{"compound": "baddeleyite-type niobium oxynitride", "space_group": "P21/c", "method": "the Bethe-Salpeter equation (on r2SCAN's bands)", "lowest singlet exciton binding energy from the Bethe–Salpeter equation [eV]": 0.100, "splitting between the lowest singlet and the first non-dark singlet [meV]": 0.000}
{"compound": "SbO2F", "space_group": "C2/c", "method": "the Bethe-Salpeter equation (on r2SCAN's bands)", "lowest singlet exciton binding energy from the Bethe–Salpeter equation [eV]": 0.513, "energy of the first bright exciton relative to the lowest singlet exciton [meV]": 0.000, "first bright exciton's total oscillator strength [per nm³]": 0.24, "E(S1) − E(T1) [meV]": 150.1}